Computed values

crystal	system	method	remark	oxygen-17 quadrupolar coupling C_Q [MHz]	quadrupolar asymmetry parameter η_Q
amorphous InGaZnO4	O atom (bonded to 1 In, 1 Ga and 1 Zn; 1.81 Å from the defect) at interstitial H (charge -1; as a hydroxyl; nearest metals Ga at 2.6 Å, Zn at 2.6 Å, Zn at 2.7 Å, In at 3.0 Å and Ga at 3.2 Å)	DFT (r2SCAN)	such values missed their lab check; a learned potential made the glass; it may ionize in a larger cell; metals trap two of the electrons, and in HSE06 such forms are almost never as stable as charge +1; includes a lasting rearrangement of the glass	4.05	0.62